Computed values

1. elementary step Si2H6* → SiH3SiH2* + H* on Cl-covered Mo(110) with 5.3 preadsorbed Cl atoms per nm², 1.12 nm² cell: optB88-vdW//rev-vdW-DF2 (remark: the same calculation in rev-vdW-DF2 missed its lab check on clean surfaces' barriers; the layer rearranges into a higher form than its reference, and a lower one may exist; an adsorbate has partly split; an adsorbed state may be short-lived; the top lies below the separated reactants or products) transition-state energy relative to the separately adsorbed products -0.08 eV